DFT results

According to PBEsol+D3(BJ), a neutral P vacancy (site 5 of 7) in InGaAl5P7 [R3m] (42-atom cell, from the pure elements) (remark: doubtful: it includes the strain energy of another functional's geometry) has a defect formation energy of 4.2 eV.
According to r²SCAN-L, a neutral Al vacancy (V(Al)) (next to 3 As and 1 P) in Al3 As2 Ga3 P4 [Cm, monoclinic] (pure-element reservoirs, 36-atom supercell) (remark: doubtful: it includes the strain energy of another functional's geometry) has a defect formation energy of 4.3 eV.
According to DFT-HSE06, a neutral Rb-on-K antisite in RbK2I3 [P-3m1] (24-atom cell, from the pure elements) (remark: doubtful: it includes the strain energy of another functional's geometry) has a defect formation energy of 0.0 eV.
At the PET-OMat-S (machine-learned potential) level, a neutral In vacancy (V(In)) in Br1 In1 [Cmcm, orthorhombic] (Br-rich environment, 24 atoms per supercell) shows a defect formation energy of -1.0 eV.
At the PET-OMat-S (machine-learned potential) level, neutral antisite Ga on the P sublattice (Ga(P)) (site 3 of 3) in As1 Ga8 P6 Sb1 [Amm2, orthorhombic] (pure-element reservoirs, 32-atom supercell) shows a defect formation energy of 1.8 eV.
According to DFT-HSE06, a neutral Ti vacancy (Vac(Ti)) in Mo3 Ti1 V4 [P4/mmm, tetragonal] (pure-element reservoirs, 32-atom supercell) (remark: doubtful: it includes the strain energy of another functional's geometry) has a defect formation energy of 2.9 eV.
According to PET-MAD-S 1.6 (machine-learned potential), a neutral Sn vacancy (V(Sn)) (5-fold site) in Bi1 Rh4 Sn3 Sr2 [P-4m2, tetragonal] (pure-element reservoirs, 30-atom supercell) has a defect formation energy of 3.3 eV.
At the DFT-r2SCAN level, a neutral Pt vacancy (site 1 of 3) in La2Pt4AuSn3 [P-4m2] (30-atom cell, from the pure elements) (remark: doubtful: it includes the strain energy of another functional's geometry) shows a defect formation energy of 0.6 eV.
At the DFT-r2SCAN level, neutral antisite Al on the P sublattice (Al(P)) in Al1 As1 Ga1 P1 [Pmm2, orthorhombic] (pure-element reservoirs, 32-atom supercell) shows a defect formation energy of 3.9 eV.
According to DFT-HSE06, the neutral Li interstitial (Li(i)) in Ge3 S2 Se2 Sn1 [Cm, monoclinic] (pure-element reservoirs, 32-atom supercell) (remark: doubtful: it includes the strain energy of another functional's geometry) has a defect formation energy of 0.0 eV.
According to PET-OMat-S (machine-learned potential), a neutral Si vacancy (V(Si)) (site 3 of 3) in C1 Ge2 Si3 [Cm, monoclinic] (pure-element reservoirs, 36-atom supercell) has a defect formation energy of 2.8 eV.
According to TM, a neutral Te vacancy (Vac(Te)) (next to 2 V and 1 Zr) in a sheet of Te6 V1 Zr2 (pure-element reservoirs, 27-atom supercell) (remark: doubtful: it includes the strain energy of another functional's geometry) has a defect formation energy of 1.8 eV.
According to DFT-r2SCAN, a neutral Y vacancy (14-fold site) in Y5AgCu2 [I4/mcm] (32-atom cell, from the pure elements) has a defect formation energy of 1.1 eV.
At the MS0 level, a neutral Mg vacancy (V(Mg)) in Cd2 Mg1 Se1 Te2 [C2, monoclinic] (pure-element reservoirs, 24-atom supercell) (remark: doubtful: it includes the strain energy of another functional's geometry) shows a defect formation energy of 3.4 eV.
At the r²SCAN+D3(BJ)-ATM level, a neutral H vacancy (V(H)) in Bi1 Ga1 H1 Rb1 [P3m1, trigonal] (pure-element reservoirs, 36-atom supercell) shows a defect formation energy of 0.7 eV.
According to MACE-MPA-0 (machine-learned potential), a neutral C vacancy (V(C)) in C1 Fe1 Y1 [P42/mmc, tetragonal] (pure-element reservoirs, 24-atom supercell) has a defect formation energy of 1.1 eV.
According to r²SCAN+SOC, neutral antisite C on the N sublattice (C(N)) in C1 N1 Nb2 [Cmc21, orthorhombic] (pure-element reservoirs, 32-atom supercell) (remark: doubtful: it includes the strain energy of another functional's geometry) has a defect formation energy of 2.3 eV.
According to DFT-r2SCAN, a neutral Pt interstitial in Y2Pt4CuGe3 [P-4m2] (30-atom cell, from the pure elements) has a defect formation energy of 1.0 eV.
At the DFT-r2SCAN level, neutral antisite Ni on the Pt sublattice (Ni(Pt)) (next to 4 Fe, 4 Ni and 4 Pt) in Fe2 Ni3 Pt3 [F222, orthorhombic] (pure-element reservoirs, 32-atom supercell) shows a defect formation energy of 0.3 eV.
According to DFT-PBEsol, a neutral native Sc interstitial (Sc(i)) in Ga1 N5 Sc2 Y2 [R-3m, rhombohedral] (pure-element reservoirs, 30-atom supercell) (remark: doubtful: the cell, or its vacuum, may be too small for this result) has a defect formation energy of 1.3 eV.
At the DFT-PBEsol level, a neutral Bi vacancy (V(Bi)) in Bi1 Ni2 Sc5 [I4/mcm, tetragonal] (pure-element reservoirs, 32-atom supercell) shows a defect formation energy of 2.9 eV.
At the DFT-r2SCAN level, neutral antisite Hf on the Ni sublattice (Hf(Ni)) (site 3 of 3) in Hf2 Ni9 Y1 [C2/m, monoclinic] (pure-element reservoirs, 36-atom supercell) shows a defect formation energy of 1.0 eV.
According to optPBE-vdW, a neutral Sb-on-Ga antisite (site 2 of 3) in In2Ga3AsSb4 [Cm] (30-atom cell, from the pure elements) (remark: doubtful: it includes the strain energy of another functional's geometry) has a defect formation energy of 1.9 eV.
At the DFT-HSE06 level, a neutral O vacancy (V(O)) (site 6 of 6) in Mn1 O2 Rb1 [P-1, triclinic] (pure-element reservoirs, 24-atom supercell) (remark: not the ground state; doubtful: the run may have ended in a false, metastable or unconverged electronic or spin state) shows a defect formation energy of 4.2 eV.
At the MACE-MPA-0 (machine-learned potential) level, a neutral S-on-Ag antisite in AgFeS2 [I-42d] (40-atom cell, from the pure elements) shows a defect formation energy of 0.7 eV.
At the DFT-HSE06 level, neutral antisite Se on the Te sublattice (Se(Te)) (site 6 of 7) in Ge7 Se1 Sn1 Te7 [P1, triclinic] (pure-element reservoirs, 32-atom supercell) (remark: doubtful: it includes the strain energy of another functional's geometry) shows a defect formation energy of -0.2 eV.
According to SOGGA, a neutral N vacancy (V(N)) (site 4 of 7) in Al3 Ga3 In1 N7 [R3m, rhombohedral] (pure-element reservoirs, 42-atom supercell) (remark: doubtful: it includes the strain energy of another functional's geometry) has a defect formation energy of 4.8 eV.
According to DFT-PBEsol, the neutral Li interstitial (Li(i)) in As7 Ga1 In6 [I-4m2, tetragonal] (pure-element reservoirs, 28-atom supercell) has a defect formation energy of -0.2 eV.
According to r²SCAN+D3(BJ)+SOC, neutral antisite Sc on the In sublattice (Sc(In)) in In3 Ru2 Sc3 [P31m, trigonal] (pure-element reservoirs, 24-atom supercell) (remark: doubtful: it includes the strain energy of another functional's geometry) has a defect formation energy of -0.1 eV.
At the PBEsol+D3(BJ) level, neutral antisite Mg on the Cd sublattice (Mg(Cd)) in Cd2 Mg1 O4 Sn1 [Amm2, orthorhombic] (pure-element reservoirs, 32-atom supercell) (remark: doubtful: it includes the strain energy of another functional's geometry) shows a defect formation energy of -3.1 eV.
According to DFT-r2SCAN, neutral antisite Y on the Cu sublattice (Y(Cu)) in Cu1 Ni1 Y1 Zn1 [R3m, rhombohedral] (pure-element reservoirs, 32-atom supercell) has a defect formation energy of 1.3 eV.
According to DFT-r2SCAN, a neutral Zr vacancy (V(Zr)) (site 1 of 3) in Ag1 Zr5 [P4/mmm, tetragonal] (Ag-rich environment, 24 atoms per supercell) has a defect formation energy of 2.3 eV.